First-principles data

With r2SCAN+rVV10, we obtain for a surface Rh atom (bonded to 9 Rh, and to C and Ni of the adsorbate; 0.2 Å above the adsorbate-free surface's top heavy atom; one of 2 alike) beside the adsorbed product of the step Ni(CO)4 → Ni(CO)3* + CO* on clean Rh(111) (surface coverage 1.01 nm⁻²) (remark: the product may have lower forms) a smallest bond length d(Rh–Rh) of 2.66 Å, a length of the longest rhodium–rhodium bond of 2.79 Å, a r(Rh_surf–C_ads) of 1.93 Å and a r(Rh_surf–Ni_ads) of 2.52 Å.